Calculated properties

AgInSe2 in P4/nmm, (100) surface, 3.9 Å film by GGA-PBEsol → density of states within about 0.2 eV of the Fermi level 0.216 states/eV per atom
vulcanite (CuTe) in Pmmn, 2D sheet, 2 layers by r²SCAN+D4 → density of states within about 0.2 eV of the Fermi level 0.337 states/eV per atom
rhombohedral Sb in R-3m, (11-20) surface, 17.3 Å film by GGA-PBEsol → density of states within about 0.2 eV of the Fermi level 0.320 states/eV per atom
ordered NbAs0.5P0.5 in Imm2, (010) surface, 8.5 Å film by r²SCAN → density of states within about 0.2 eV of the Fermi level 0.643 states/eV per atom
Hf2CN in P4/mmm, (110) surface, 9.1 Å film by GGA-PBE → density of states within about 0.2 eV of the Fermi level 0.180 states/eV per atom
Li2AgSn in Fm-3m, (110) surface, 6.7 Å film by GGA-PBE (remark: doubtful) → density of states within about 0.2 eV of the Fermi level 0.403 states/eV per atom
CoCu2Ti in P4mm, (110) surface, 8.6 Å film by GGA-PBE → density of states within about 0.2 eV of the Fermi level 0.514 states/eV per atom
C54 TiSi2, (010) surface, 12.3 Å film by LDA → density of states within about 0.2 eV of the Fermi level 0.509 states/eV per atom
YCoC2 in Amm2, (010) surface, 4.5 Å film by revPBE (remark: doubtful) → density of states within about 0.2 eV of the Fermi level 0.314 states/eV per atom
Hf2Ge, (101)-oriented film, about 8 Å thick by GGA-PBE → density of states within about 0.2 eV of the Fermi level 0.714 states/eV per atom
WSiGe in Cmmm by r²SCAN → density of states within about 0.2 eV of the Fermi level 0.115 states/eV per atom
L12 AlFe3, (111) surface, 10.4 Å film by GGA-PBE → density of states within about 0.2 eV of the Fermi level 0.950 states/eV per atom, spin polarisation near the Fermi level -20.52 %, largest spin moment on one atom 2.293 μB